Calculated properties

tetragonal Na₄OBr₂ (No. 139)
functional: RPA on RPBE's orbitals, for r2SCAN+rVV10's lowest face
surface energy by the RPA: 0.20 J/m²

CsCl-type GaRu
functional: RPA on RPBE's orbitals, for r2SCAN's lowest face
surface energy by the RPA: 2.16 J/m²

tetragonal Zr-Ta-Al compound ZrTa₂Al₄ (No. 139)
functional: RPA on RPBE's orbitals, for r2SCAN's lowest face
surface energy by the RPA: 2.13 J/m²

rhombohedral rubidium yttrium oxide RbYO₂ (No. 166)
functional: RPA on RPBE's orbitals, for r2SCAN+rVV10's lowest face
surface energy by the RPA: 0.68 J/m²